Computed values

Compound & Case & Functional & Remark & Result \\
\hline
CH3OH* on Mo(110) at an acac precoverage of 2.3 nm⁻² & 1.75 nm² cell, acac: acetylacetonate & r2SCAN+rVV10//rev-vdW-DF2 & the same calculation in rev-vdW-DF2 missed its lab check on clean surfaces; the layer has a lower arrangement that the search missed; the clean surface's cell may differ in width & adsorption energy relative to that on the clean surface (positive = destabilized) -0.13 eV \\
Si(111) slab with H atoms on the remaining surface sites & band of the B-H stretch of BH3 bonded to Si (the higher in wavenumber of 2 such; one mode per cell) at the reacting site after the step B2H6(g) → BH3* + BH3(g) (at two neighbouring top atoms (bare Si and bare Si)), 1.2 nm² surface cell & r2SCAN+rVV10 & not checked against measurements; the product may have lower forms & integrated IR absorption intensity per cell, polarised along the surface normal 43 km/mol \\